Simulation summary

reactant complex of the gas-phase reaction Al(CH3CH(CH3)O)(CH3)2 + Si(OCH3)(OSiH3)3 → Al(CH3CH(CH3)O)(CH3O)(CH3) + Si(CH3)(OSiH3)3, singlet; second reactant: a molecular model of a methoxy group; surface modeled: silica by ωB97X-D3(BJ) -> ΔS with respect to the free reactants at 298 K and 1 bar -262.8 J/(mol K), Hirshfeld charge of the first reactant fragment -0.18 e
intermediate of the gas-phase reaction WCl5 + Si(NH2)4 → W(NHSi(NH2)3)Cl4 + HCl, doublet, whose only reacting bonds are the old H-N and the new W-N; second reactant: a molecular model of an amino group; surface modeled: silicon nitride by ωB97X-D3(BJ) (ωB97X-V for some structures) -> ΔS with respect to the free reactants at 298 K and 1 bar -173.1 J/(mol K)
the reactant complex of the gas-phase protolysis TiF4 + CH3OH → Ti(CH3O)F3 + HF, singlet by ωB97X-D3(BJ) -> ΔS with respect to the free reactants at 298 K and 1 bar -134.3 J/(mol K), Hirshfeld charge of the first reactant fragment -0.24 e
the reactant complex of the gas-phase insertion SiH(N(CH3)2)3 + SiH2 → CH3N(CH3)Si(N(CH3)2)(SiH3)N(CH3)CH3, singlet by ωB97X-D3(BJ) -> ΔS with respect to the free reactants at 298 K and 1 bar -179.8 J/(mol K), bond length d_N–Si of the additional bond between the two reacting species 2.01 Å, N-Si MBO (additional reactant–reactant bond) 0.58, Hirshfeld charge of the first reactant fragment 0.30 e
reactant complex of the gas-phase addition Ta((CH3)3CN)(N(CH3)2)3 + CH3OH → Ta((CH3)3CNH)(N(CH3)2)3(CH3O), singlet by ωB97X-D3(BJ) -> ΔS with respect to the free reactants at 298 K and 1 bar -144.2 J/(mol K), Hirshfeld charge of the first reactant fragment 0.06 e
reactant complex of the gas-phase oxygen transfer RhCl(PF3) + N2O → RhOCl(PF3) + N2, triplet by ωB97X-D3(BJ) -> ΔS with respect to the free reactants at 298 K and 1 bar -119.3 J/(mol K), bond length d_Rh–N of the additional bond between the two reacting species 2.61 Å, Rh-N MBO (additional reactant–reactant bond) 0.12, Hirshfeld charge of the first reactant fragment -0.06 e, fragment spin population of reactant 1 1.95
ligand-transfer intermediate in the gas-phase reaction TaCl5 + AlI3 → TaCl4I + AlClI2, singlet, with both the old and the new bonds by ωB97X-D3(BJ) -> ΔS with respect to the free reactants at 298 K and 1 bar -168.8 J/(mol K), Hirshfeld charge of the first reactant fragment 0.05 e
reactant adduct in the vapor-phase ligand-exchange step RhCl(CO)2 + AlH3 → RhH(CO)2 + AlH2Cl, singlet by ωB97X-D3(BJ) -> ΔS with respect to the free reactants at 298 K and 1 bar -149.5 J/(mol K), bond length d_Rh–Al of the additional bond between the two reacting species 2.35 Å, Rh-Al MBO (additional reactant–reactant bond) 0.86, Hirshfeld charge of the first reactant fragment 0.01 e
the reactant complex of the gas-phase ligand exchange NbCl5 + SiH(CH3)3 → NbHCl4 + SiCl(CH3)3, singlet by ωB97X-D3(BJ) -> ΔS with respect to the free reactants at 298 K and 1 bar -151.0 J/(mol K), bond length d_Nb–Si of the additional bond between the two reacting species 3.45 Å, Nb-Si MBO (additional reactant–reactant bond) 0.14, Hirshfeld charge of the first reactant fragment -0.12 e
reactant complex of the gas-phase ligand exchange Ir(MeCp)(chd) + Al(CH3)3 → Ir(CH3)(chd) + Al(MeCp)(CH3)2, singlet; chd: 1,3-cyclohexadiene by ωB97X-D3(BJ) -> ΔS with respect to the free reactants at 298 K and 1 bar -193.3 J/(mol K), bond length d_Ir–Al of the additional bond between the two reacting species 2.98 Å, Ir-Al MBO (additional reactant–reactant bond) 0.16, Hirshfeld charge of the first reactant fragment 0.31 e
pre-reactive complex for the silylation reaction InCl3 + SiHCl3 → In(SiCl3)Cl2 + HCl in the gas phase, singlet by ωB97X-D3(BJ) -> ΔS with respect to the free reactants at 298 K and 1 bar -145.8 J/(mol K), bond length d_In–Cl of the additional bond between the two reacting species 2.71 Å, In-Cl MBO (additional reactant–reactant bond) 0.28, Hirshfeld charge of the first reactant fragment -0.19 e
an intermediate of the gas-phase insertion Co(tmeda)Cl2 + SiH2 → Co(SiH2Cl)(tmeda)Cl, quartet, with both the old and the new bonds, off the path; tmeda: tetramethylethylenediamine by ωB97X-D3(BJ) -> ΔS with respect to the free reactants at 298 K and 1 bar -160.6 J/(mol K), bond length d_Co–H of the additional bond between the two reacting species 1.87 Å, Co-H MBO (additional reactant–reactant bond) 0.25, Hirshfeld charge of the first reactant fragment 0.21 e, fragment spin population of reactant 1 2.92